First-principles data

crystal	symmetry	system	method	result
Mg2Ni3O8	C2/m	Rh substituting for Ni (site 1 of 2), 1 in 6	vdW-DF-C09	total magnetization of the cell 0.960 μ_B; largest atomic spin magnetic moment 0.492 μ_B
BaAg2F12	P-4m2	-	PET-MAD-S 1.6+D3(BJ) (machine-learned potential)	cell volume per atom 16.0 Å3/atom
CaRhZn(010) surface	Pnma	6.6 Å thick	DFT (LDA)	E_vac − EF 2.70 eV
AgBaSi(112̄0) surface	P6₃/mmc	4.4 Å thick	DFT-r2SCAN	E_vac − EF 2.86 eV